ordered Sn₀.₂Ge₀.₆Si₀.₂ [Cm], In_Ge (site 1 of 6), substituted fraction x = 1/18 / DFT (PBEsol) / calculated HOMO-LUMO gap 0.000 eV